Calculated properties

1. platinum(II) sulfide (PtS) (space group P4₂/m), Co_Pt (site 3 of 3), dopant: Co, 12.5%: GGA-PBEsol net spin moment of the cell 0.970 μB, largest spin moment on one atom 0.846 μB